Calculated properties

- vertical MgI2/phosphorene heterostructure of monolayers: r²SCAN+rVV10 with HSE06 band edges conduction band offset E_c(top layer) − E_c(bottom layer) 1.31 eV
- ZrNBr on SnS2: r²SCAN+rVV10 with HSE06 band edges conduction band offset E_c(top layer) − E_c(bottom layer) 0.505 eV
- vertical ZnPS3/WSe2 heterostructure of monolayers: r²SCAN+rVV10 with HSE06 band edges conduction band offset E_c(top layer) − E_c(bottom layer) 0.179 eV
- vertical MoSe2/PtTeS heterostructure of monolayers: r²SCAN+rVV10 with HSE06 band edges conduction band offset E_c(top layer) − E_c(bottom layer) 1.26 eV
- ZrSe2 on WSeS: r²SCAN+rVV10 with HSE06 band edges conduction band offset E_c(top layer) − E_c(bottom layer) -0.897 eV
- Cu2WS4 on In2Se3-tet: r²SCAN+rVV10 with HSE06 band edges conduction band offset E_c(top layer) − E_c(bottom layer) 0.144 eV
- vertical SnS2/PtSe2 heterostructure of monolayers: r²SCAN+rVV10 with HSE06 band edges conduction band offset E_c(top layer) − E_c(bottom layer) -0.816 eV
- BN on WS2: r²SCAN+rVV10 with HSE06 band edges conduction band offset E_c(top layer) − E_c(bottom layer) 2.76 eV
- vertical PtTe2/In2Se3-tet heterostructure of monolayers: r²SCAN+rVV10 with HSE06 band edges conduction band offset E_c(top layer) − E_c(bottom layer) 0.0439 eV
- vertical ScOBr/PbBi2Te4 heterostructure of monolayers: r²SCAN+rVV10 with HSE06 band edges conduction band offset E_c(top layer) − E_c(bottom layer) 1.67 eV
- vertical BN/WTe2 heterostructure of monolayers: r²SCAN+rVV10 with HSE06 band edges conduction band offset E_c(top layer) − E_c(bottom layer) 2.48 eV
- Mo0.25W0.75S2 on PtS2: r²SCAN+rVV10 with HSE06 band edges conduction band offset E_c(top layer) − E_c(bottom layer) 0.356 eV
- BN on MgAl2S4: r²SCAN+rVV10 with HSE06 band edges conduction band offset E_c(top layer) − E_c(bottom layer) 1.89 eV
- YOBr on WS2: r²SCAN+rVV10 with HSE06 band edges conduction band offset E_c(top layer) − E_c(bottom layer) 1.65 eV
- vertical PbI2/GeSe heterostructure of monolayers: r²SCAN+rVV10 with HSE06 band edges conduction band offset E_c(top layer) − E_c(bottom layer) -1.08 eV
- BN on ZrNCl: r²SCAN+rVV10 with HSE06 band edges conduction band offset E_c(top layer) − E_c(bottom layer) 3.52 eV